compound, space group, method, lattice constant a [Å], lattice constant c [Å], density [g/cm³], mean distance to the nearest neighbour [Å], shortest distance between two atoms [Å]
Sc4ZrZn, "P4/mmm, #123", r2SCAN, 3.259, 12.79, 4.113, 3.027, 2.860